DFT results

## Ag3MnF7 in Cm
r²SCAN results
largest local spin magnetic moment μ_spin: 2.815 μ_B

## MgGaAlSe3Te in P1, neutral Ga antisite on the Te site, 35-atom cell, from the pure elements
TPSS results
remark: doubtful: it includes the strain energy of another functional's geometry
energy of formation: 2.50 eV